First-principles data

formula & symmetry & system & functional & remark & mean electron mass [m_e] \\
\hline
ordered AlP0.6As0.4 & C2 & - & PBEsol & doubtful & 0.31 \\
LiYTi2O6 & R3 & - & r²SCAN+rVV10 & doubtful & 2.85 \\
KMgBiI6 & P312 & - & r²SCAN+rVV10 & - & 0.88 \\
MgY2Te4 & R-3m & - & r²SCAN+D3(BJ) & - & 0.44 \\
MgGeO3 & P2_1/m & +3% [010] uniaxial strain, lateral dimensions fixed & r2SCAN & - & 0.39 \\
MgCd2Cl6 & C2/m & - & vdW-DF2 & - & 0.39 \\
HfW2O8 & P-3m1 & - & HSEsol & - & 0.79 \\
LiAcFeH6 & P3m1 & -1.5% [0001] uniaxial strain & PBEsol & - & 0.84 \\
Rb2HCl & P4/mmm & - & LDA & - & 0.53 \\
urea (CH4N2O) & P-42_1m & P = 1 GPa & MGGAC & - & 0.75 \\
CsTlSnF6 & P312 & - & PBEsol+D3(BJ) & doubtful: it relaxed to a cell whose proportions differ from the given one's by over 8% & 2.22 \\
Y2Ga4AlInN8 & Amm2 & - & LAK & - & 0.24 \\
C10H6Br6N2O2 & P-1 & - & rVV10 & - & 1.71 \\
Ba2AgSbO6 & I4/m & -1.2% [001] uniaxial strain & HSE06 & - & 2.97 \\
TlNiAlF6 & P312 & +2.4% equibiaxial strain in (0001) & PBEsol & - & 5.00 \\
KHSO3 & P-1 & - & r2SCAN & - & 1.52 \\
SrAuO2 & C2/m & -0.5% [010] uniaxial strain & r2SCAN & - & 0.54 \\
K3TeO3F3 & R3 & - & PBEsol & - & 0.77 \\
ordered Hg0.5Mg0.5Se & Cmc2_1 & - & PBEsol & - & 0.22 \\
PbAl2HfO6 & Amm2 & - & PBEsol & - & 0.73 \\
wurtzite-stannite MgCu2SiS4 & - & -1% equibiaxial strain in (001) & r2SCAN & - & 0.27 \\
ZnPtF6 & R-3 & - & PBEsol & - & 2.59 \\
MgZn4SSe4 & R3m & -1.5% equibiaxial strain in (10-10) & r2SCAN & - & 0.16 \\
LiBaSbICl5 & P1 & - & LDA & - & 0.72 \\